Calculated properties

HSE predicts that ordered Sn0.1Ge0.3Si0.6 (space group Imm2) (ε_biax = -1.5% in the (100) plane) has a calculated direct band gap of 0.453 eV, an elastic strain energy of 6.054 meV per atom and a mean in-plane stress (negative in compression) of -2.968 GPa. HISS gives ordered K1.5Rb0.5InSb (space group Pm) a calculated direct band gap of 0.903 eV. HSE predicts that CdAl4As4S (space group R3m) has a calculated direct band gap of 2.410 eV. r²SCAN+SOC predicts that Cs2Cd2SnTe4 (space group C2/m) has a calculated direct band gap of 1.431 eV.